{"compound": "SiO2 (amorphous, densified)", "system": "one N2 molecule, transition-state structure in the ring of 8 Si and 8 O forming one cell's limiting constriction, whose centre lies 1.66 Å from the nearest atom of the undistorted network, shortest contact 2.49 Å from guest N to host O", "method": "r2SCAN+rVV10", "remark": "the glass is a bond-switching model", "net AIM charge on the molecule [e]": -0.04, "molecular bond distance d_mol [angstrom]": 1.113, "max. atomic displ. (host atoms) [angstrom]": 1.02, "strain energy of the glass network [eV]": 0.82, "strain energy still stored in the matrix after removal of the gas species [eV]": 0.08}
{"compound": "the gas-phase dissociation TeF → Te + F", "method": "r2SCAN-D4//ωB97X-D3(BJ)", "remark": "not checked against measurements", "bond dissociation energy (BDE) at 0 K [eV]": 3.52}
{"compound": "Si-substituted perovskite BaTiO3 (1 Si on Ti sites per 8 formula units)", "system": "stress-free, space group Cm, pseudocubic axes a ≤ b ≤ c", "method": "r2SCAN+rVV10", "remark": "not checked against measurements; functionals give different space groups", "a-axis lattice constant [angstrom]": 3.940, "lattice constant b [angstrom]": 3.940, "cell parameter along the c axis [angstrom]": 4.107, "volume per f.u. [Å³]": 63.73, "average bond angle at anions shared by neighboring octahedra [deg]": 171.6, "max. cell-angle deviation from 90° [deg]": 0.1}
{"compound": "Cu(111) (clean surface)", "system": "reaction [CH3S]* + Ru(tmm)(CO)3 → [CH3S]Ru(tmm)(CO)2* + CO (Ru(tmm)(CO)3 = tricarbonyl(trimethylenemethane)ruthenium) at a full inhibitor layer of methanethiol (bound by MeSH → CH3S* + ½ H2; 6.1 per nm²), 1.48 nm² periodic slab, gas held at 10 Pa", "method": "transition-state theory on r2SCAN+rVV10", "remark": "not checked against measurements; an unconfirmed saddle; with estimated vibrations", "activation energy for reaction out of the adsorbed state from the Arrhenius equation at 250 °C [eV]": 1.90, "log₁₀ of the Arrhenius prefactor for the surface reaction starting from the adsorbed state, in s⁻¹, at 250 °C": 13.0, "lg(k/s⁻¹) for the reaction starting from the adsorbed state, 250 °C": -5.3, "log10(k_rev/s⁻¹) at 250 °C": 7.2, "log10 of the reactive uptake coefficient at 250 °C": -19.2}
{"compound": "aluminum", "space_group": "No. 225", "system": "[111] tensile test at a constant confining pressure of 8 GPa, other stresses relaxed, stress and strain measured from the hydrostatically compressed state", "method": "GGA-PBEsol", "remark": "not checked against measurements; in r2SCAN an instability sets in before the peak", "ideal strength in tension (first peak of the true stress vs. strain curve) [GPa]": 19.7, "engineering strain at the peak of the tensile stress–strain curve [%]": 37.5}
{"compound": "4H-SiC (P63mc) with Ge on 2.08% of the Si sites (1.0×10²¹ cm⁻³)", "system": "periodic array of neutral dopants, site beside 4 C (hexagonal), at the undoped r2SCAN lattice, site symmetry 3m", "method": "r²SCAN", "remark": "not checked against measurements; another form is close in energy, and other methods may prefer it", "stress-free strain along c [%]": 0.102, "stress-free strain perpendicular to c [%]": 0.103, "fractional lattice constant change divided by dopant number density [Å³]": 1.02, "calculated band gap change due to dopant-induced lattice strain alone [eV]": 0.000}
{"compound": "gas-phase dissociation Ta(CH2Ph)Cl4 → TaCl4 + CH2Ph", "method": "r2SCAN-D4//ωB97X-D3(BJ)", "remark": "not checked against measurements", "bond dissociation energy (BDE) at 0 K [eV]": 1.89}
{"compound": "amorphous In-Ga-Zn oxide (In:Ga:Zn = 1:3:2)", "system": "Ga atom (bonded to 4 O; 3.89 Å from the defect) at interstitial H (charge -1; as a hydroxyl; nearest metals Zn at 2.5 Å, In at 2.7 Å, Ga at 2.8 Å, In at 2.8 Å and In at 3.0 Å)", "method": "r²SCAN", "remark": "such values missed their lab check; a learned potential made the glass; metals trap two of the electrons, and in HSE06 such forms are almost never as stable as charge +1; includes a lasting rearrangement of the glass", "⁷¹Ga NMR quadrupolar coupling parameter C_Q [MHz]": -14.1, "asymmetry parameter of the nuclear quadrupole interaction": 0.66}
{"compound": "free-standing slab model of the (100) surface of polar orthorhombic Pmn2_1 HfO2 containing 5 cation layers", "system": "indexed with a = 3.4 Å, b = 5.1 Å, c = 3.8 Å, no adsorbates", "method": "r2SCAN+rVV10", "remark": "not checked against measurements", "normalised mid-film polar displacement δ/δ_bulk along the bulk displacement direction [%]": 107, "magnitude of the in-plane cation–anion polar displacement at the film center [angstrom]": 0.339, "magnitude of the out-of-plane cation–anion polar displacement at the film center [angstrom]": 0.000}
{"compound": "bare TiN(100)", "system": "acetic acid adsorbed, 1.16 nm² cell", "method": "transition-state theory on r2SCAN+rVV10", "remark": "not checked against measurements; its electronic state is in doubt", "activation energy of non-dissociative desorption at 250 °C (Arrhenius) [eV]": 1.16, "log10(A_des / s⁻¹) for molecular desorption at 250 °C": 17.2, "150 °C rate constant for desorption as the intact molecule, as log10(k/s⁻¹)": 3.3, "250 °C rate constant for desorption as the intact molecule, as log10(k/s⁻¹)": 5.9, "350 °C rate constant for desorption as the intact molecule, as log10(k/s⁻¹)": 7.7, "450 °C rate constant for desorption as the intact molecule, as log10(k/s⁻¹)": 9.0}
{"compound": "aqueous conversion of [Pb(C6H4O2)(H2O)2] (distorted seesaw, singlet, ligand bound by 2 phenolic O) to [Pb(C6H4O2)] (bent, singlet, ligand bound by 2 phenolic O)", "system": "balanced by liquid water; ligand, in any protonation state: catecholate", "method": "LC-ωPBE-D3(BJ)/SMD//B3LYP-D4 with no outer waters", "remark": "not checked against measurements", "standard Gibbs free energy change at 25 °C [kJ/mol]": -4.1}
{"compound": "SrSnO3 perovskite", "system": "(110) epilayer, -2% equibiaxial strain, Pnma, pseudocubic axes chosen so that a ≤ b", "method": "PBEsol on r2SCAN+rVV10 geometries", "remark": "not checked against measurements", "avg. O Born effective charge (BEC, aa component) [e]": -2.27, "mean Born charge of oxygen in the b direction [e]": -2.27, "average dynamical effective charge of oxygen in the c direction [e]": -2.24}
{"compound": "gas-phase reaction SeEt2 + HF → SeEtF + C2H6", "method": "r2SCAN-D4//PBE0-D3(BJ)", "remark": "not checked against measurements", "reaction enthalpy change, ΔH_rxn (298 K) [kJ/mol]": 52.7}
{"compound": "the reaction CoH(PF3)* → Co(PF3)* + H* on Co(0001)", "method": "optB88-vdW//rev-vdW-DF2", "remark": "the same calculation in rev-vdW-DF2 missed its lab check; a ligand is bound by another atom than usual", "Ea from the adsorbed reactant [eV]": 0.09}
{"compound": "Al(CH3CH(CH2)CH3)2(Me-amd) on Al/Co-terminated CoAl(110)", "system": "Me-amd: N,N'-dimethylacetamidinate", "method": "r2SCAN+rVV10//rev-vdW-DF2", "remark": "the same calculation in rev-vdW-DF2 missed its lab check; the program warned about an electronic state; the slab's lower magnetic state isn't used", "adsorbate binding energy (negative = attractive) [eV]": -2.41, "E_f (vs. Al(s), CH4(g), NH3(g), H2(g)) [eV]": 7.23}
{"compound": "isolated neutral Rb–Au diatomic system", "system": "ΔE = E_pair − ΣE_atom, lowest electronic state identified", "method": "scalar-relativistic r2SCAN", "remark": "not checked against measurements", "V(r = 2.4 Å) [eV]": -1.920}
{"compound": "cubic boron arsenide", "space_group": "No. 216", "system": "substitutional silicon on the boron site", "method": "DD-RSH-CAM + a hydrogenic model with r2SCAN's band mass", "remark": "this method missed its lab check", "trap level Et − Ev (+1/0) [eV]": 1.75, "trap depth Ec − Et (+1/0) [eV]": 0.05}
{"compound": "a-TiO2 slab with 4.1 surface OH per nm²", "system": "MoCl5 adsorbed on a full inhibitor layer of (dimethylamino)trimethylsilane (bound by SiMe3(NMe2) + H* → SiC3H9* + C2H7N; 3.4 per nm²), cell footprint 1.46 nm²", "method": "transition-state theory on r2SCAN+rVV10", "remark": "not checked against measurements; one patch of a glass that a learned potential made; with estimated vibrations", "250 °C rate constant for desorption as the intact molecule, as log10(k/s⁻¹)": 12.9}
{"compound": "clean Si(001)-2×1 with one Sn atom at the nearest top-layer site of the same type, not bonded to the site", "system": "reaction PH3(g) → PH2* + H* (dissociative adsorption) at the two atoms of one dimer (bare Si and bare Si), cell cross-section 2.36 nm² parallel to the surface", "method": "r2SCAN+rVV10", "ZPE correction to the transition state energy, referenced to the separated reactants [eV]": 0.00, "ΔZPE of reaction (separated reactants → product) [eV]": 0.06}
{"compound": "beryllium", "space_group": "No. 194", "system": "(01-12) surface, slab thickness 15.8 Å, relaxed 1×1 surface cell, interlayer spacing at the cut 0.44 Å, Be at a depth of 1.20 Å from the outermost atom", "method": "r²SCAN", "z − z_bulk (z along the outward surface normal) [angstrom]": 0.05, "lateral atomic relaxation from the bulk-truncated position [angstrom]": 0.02, "minimum Be-Be distance [angstrom]": 2.173}
{"compound": "amorphous SiOₓ with x = 1.75 (modelled as Si40O70)", "system": "reaction Si-O + NH3 → Si-NH2 + H-O of one molecule with one Si-O bond, at one 1.63 Å bond picked as typical, with the attacked Si bonded to 3 O and 1 Si, and the leaving O to 2 Si at an angle of 144° to the bond", "method": "rev-vdW-DF2 on r2SCAN+rVV10 geometries", "remark": "not checked against measurements; the glass is a bond-switching model", "pre-reactive complex energy relative to the separated reactants (free molecule and empty glass) [eV]": -0.49}
{"compound": "diffusion of H in bulk bcc Mo", "method": "r²SCAN", "remark": "this method missed its lab check", "migration barrier of the interstitial H [eV]": 0.17}
{"compound": "Ca-substituted perovskite SrTiO3 (4 Ca on Sr sites per 8 formula units)", "system": "one quasi-random cell, (001) film at -3% biaxial strain, space group P42mc, pseudocubic axes a ≤ b", "method": "r2SCAN+rVV10", "remark": "not checked against measurements; for one orientation of the dopants", "a-axis lattice constant [angstrom]": 3.752, "lattice constant b [angstrom]": 3.752, "cell parameter along the c axis [angstrom]": 4.091, "volume per f.u. [Å³]": 57.58}
{"compound": "Ru(0001) with 6.0×10¹⁴ cm⁻² Cl adsorbed on the terrace", "system": "etch step *RuOCl + *Cl → RuOCl2(g) (the Ru is an adatom, and takes Cl from the terrace), simulation cell with a 1.01 nm² cross-section parallel to the surface", "method": "transition-state theory on RPBE//r2SCAN+rVV10", "remark": "not checked against measurements; a higher saddle may lie on the way; the products lie above the transition state; the saddle may be that of another motion", "log10 of the rate constant of the barrier-crossing step at 25 °C, with k in s⁻¹": 8.3, "log10 of the rate constant of the barrier-crossing step at 250 °C, with k in s⁻¹": 9.9, "log10 of the rate constant of the barrier-crossing step at 600 °C, with k in s⁻¹": 10.8}
{"compound": "gas-phase dissociative electron attachment e⁻ + NMe2Pr → (CH3)2NCHCH2CH3 + H⁻", "system": "parent molecule: N,N-dimethylpropylamine", "method": "B2GP-PLYP-D3(BJ)//ωB97X-D3(BJ)", "remark": "not checked against measurements", "thermochemical threshold at 0 K [eV]": 3.29}
{"compound": "electron-impact ion-pair formation from gas-phase CrBr4 giving CrBr3⁺ and Br⁻", "method": "CCSD(T)//ωB97X-D3(BJ)", "remark": "not checked against measurements; some of this molecule's thresholds have a large triples correction; a ground state's spin is unsure", "thermochemical threshold at 0 K [eV]": 8.38}
{"compound": "the aqueous cleavage of the Ge-Si bond of Ge(OH)2F-SiH3 (a cluster model of SiGe) by water", "system": "3 further explicit waters, in pure water, associative path", "method": "ωB97M-V/C-PCM//B3LYP-D4", "remark": "this method missed its lab check", "free energy of the pre-reaction complex with respect to the isolated reactants at 25 °C [kJ/mol]": 13.5, "ΔG‡(TS1) relative to separated reactants (Ge–O formation + 2 H transfers, 25 °C) [kJ/mol]": 64.6, "Gibbs free energy at 25 °C of adduct intermediate Int1 referenced to the infinitely separated reactants [kJ/mol]": 54.7, "free energy of intermediate 2, with the bond cleaved and a new group on the centre, relative to the isolated reactants at 25 °C [kJ/mol]": 195.9, "free energy of the third transition state (2 hydrogen transfers) relative to the isolated reactants at 25 °C [kJ/mol]": 200.5, "G_rel of the product complex (25 °C, reference: infinitely separated reactants) [kJ/mol]": 7.8}
{"compound": "inward diffusion of C at the Rh(110) surface", "system": "1.6 C atoms/nm², from its most stable site on the surface to that up to 2.15 Å deep", "method": "rev-vdW-DF2", "overall activation barrier Ea (not ZPE-corrected) [eV]": 0.89, "shift in activation energy due to zero-point vibrations [eV]": -0.02, "attempt frequency ν0 (T = 300 °C) [s⁻¹]": 7.3e+12}
{"compound": "corundum (alumina)", "system": "interstitial copper atom, charge +2, spin 1/2, about Ci symmetry, nucleus: Cu with 6 O at 1.93 to 2.06 Å and 2 Al at 2.25 Å, part of the defect and with the most spin", "method": "HSE", "remark": "transition-metal guests' couplings missed their lab check; the orbital term is left out, and may be large", "⁶³Cu anisotropic hyperfine constant b (A∥ = a + 2b) [MHz]": -279}
{"compound": "gas-phase dissociation GaH2(NEt2) → GaH(NEt2) + H", "method": "PBE0-D3(BJ)//ωB97X-D3(BJ)", "remark": "not checked against measurements", "bond dissociation energy (BDE) at 0 K [eV]": 3.32}
{"compound": "Cu3Au-type Zn3Ti", "method": "optB88-vdW//rev-vdW-DF2", "remark": "not checked against measurements", "ΔfG at T = 200 °C within the harmonic approximation [eV atom⁻¹]": -0.177, "ΔfG at T = 300 °C within the harmonic approximation [eV atom⁻¹]": -0.171, "ΔfG at T = 400 °C within the harmonic approximation [eV atom⁻¹]": -0.165}
{"compound": "the transition state of the gas-phase abstraction Al(CH3)2Cl + OH → Al(CH2)(CH3)Cl + H2O", "system": "doublet path", "method": "ωB97X-D3(BJ)", "C···H separation in the bond undergoing cleavage [angstrom]": 1.43, "Mayer bond order of the scissile carbon–hydrogen bond": 0.45, "interatomic distance R(O-H) of the incipient bond [angstrom]": 1.24, "BO_Mayer(O–H) of the forming bond": 0.43}